First-principles data

Si3B22C4 in P1
functional: r2SCAN meta-GGA
formation energy: -0.04 eV/atom

BaCrMoTe4 in P-1
functional: r2SCAN meta-GGA
formation energy: -0.79 eV/atom

YCo3Ag3 in Cmcm
functional: r2SCAN meta-GGA
formation energy: -0.09 eV/atom

RuAu3P3 in P21
functional: r2SCAN+rVV10
formation energy: -0.28 eV/atom

Zn3Ge3N4 in P-3m1
functional: r2SCAN meta-GGA
formation energy: 0.08 eV/atom

Ba3Zn3N4 in P-1
functional: r2SCAN meta-GGA
formation energy: -0.52 eV/atom

InAlO in Imma
functional: r2SCAN meta-GGA
formation energy: -1.14 eV/atom

Mg3GeO5 in R-3m
functional: r2SCAN meta-GGA
formation energy: -2.66 eV/atom

ZnGa2SiAs4 in I-4
functional: r2SCAN meta-GGA
formation energy: -0.36 eV/atom

AlCr2TiN4 in P3m1
functional: r2SCAN meta-GGA
formation energy: -1.22 eV/atom

YRhWO6 in P21/c
functional: r2SCAN meta-GGA
formation energy: -2.36 eV/atom

Cs4NaInSn3 in Cc
functional: r2SCAN meta-GGA
formation energy: -0.36 eV/atom

CeThO4 in R-3m
functional: r2SCAN meta-GGA
formation energy: -3.95 eV/atom

TaVWCrAgAl in P4mm
functional: r2SCAN meta-GGA
formation energy: -0.11 eV/atom

LiRuO3 in R3c
functional: r2SCAN meta-GGA
formation energy: -1.42 eV/atom

GaNbWO6 in P21/c
functional: r2SCAN meta-GGA
formation energy: -2.35 eV/atom

Y5ThCo3C6 in Imm2
functional: r2SCAN meta-GGA
formation energy: -0.32 eV/atom

ZrCo4Ge2 in P42/mnm
functional: DFT (PBEsol)
formation energy: -0.42 eV/atom

LaFe4Ga8 in I4/mmm
functional: r2SCAN meta-GGA
formation energy: -0.24 eV/atom

VHBr in Pmmn
functional: r2SCAN+rVV10
formation energy: -0.60 eV/atom

GeSiSe4 in P21/c
functional: r2SCAN+rVV10
formation energy: -0.40 eV/atom

CdAl2GeAs4 in I-42m
functional: r2SCAN+rVV10
formation energy: -0.36 eV/atom

Al2RuO5 in C2/c
functional: r2SCAN meta-GGA
formation energy: -2.46 eV/atom

iron(III) fluoride in Pmmn
functional: r2SCAN+U
formation energy: -2.48 eV/atom
measured: FeF3 (trigonal, R-3c): formation enthalpy = -1042 kJ/mol

Ag2HfGeO5 in C2/m, spin polarization neglected
functional: r2SCAN meta-GGA
formation energy: -1.88 eV/atom

Ni3Ga2Ge in C2/m
functional: r2SCAN meta-GGA
formation energy: -0.33 eV/atom

Sm3YS4 in Pm-3m
functional: r2SCAN meta-GGA
formation energy: -2.29 eV/atom

Au2SbI in C2/m
functional: r2SCAN+rVV10
formation energy: -0.08 eV/atom

Y3ScO6 in R3
functional: r2SCAN meta-GGA
formation energy: -3.81 eV/atom

CaScCF in Pnma
functional: r2SCAN meta-GGA
formation energy: -1.75 eV/atom

Th3SeS2 in P-3m1
functional: r2SCAN meta-GGA
formation energy: -1.94 eV/atom

GeAs2S5 in Cc, spin polarization neglected
functional: r2SCAN+rVV10
formation energy: -0.21 eV/atom